Calculated properties

Crystal & Case & Theory & Remark & Result \\
\hline
gaseous RuOBr⁺ & singlet, cation of: bromooxoruthenium & ωB97X-D3(BJ) & a ground state's spin is unsure & ZPE 0.105 eV \\
gaseous SiHI & name: iodosilylene & ωB97X-D3(BJ) & - & ZPE 0.200 eV \\
gaseous FeCpMe(CO)⁻ & doublet, anion of: carbonyl(cyclopentadienyl)(methyl)iron & ωB97X-D3(BJ) & - & ZPE 3.448 eV \\
gaseous Zr(MeCp)2⁺ & doublet, cation of: bis(methylcyclopentadienyl)zirconium & ωB97X-D3(BJ) & - & ZPE 6.147 eV \\
gaseous Hf(NH2)3⁻ & singlet, anion of: triamidohafnium & ωB97X-D3(BJ) & - & ZPE 1.897 eV \\
gaseous OsOCl3⁻ & singlet, anion of: trichlorooxoosmium & ωB97X-D3(BJ) & - & ZPE 0.172 eV; lowest harmonic vibrational wavenumber 59 1/cm; highest harmonic vibrational frequency 1006 1/cm \\
gaseous SnHBr3⁺ & doublet, cation of: tribromohydridotin & ωB97X-D3(BJ) & - & ZPE 0.257 eV; lowest harmonic vibrational wavenumber 64 1/cm; highest harmonic vibrational frequency 2080 1/cm \\
gaseous ZrOF2⁺ & doublet, cation of: difluorooxozirconium & ωB97X-D3(BJ) & - & ZPE 0.167 eV \\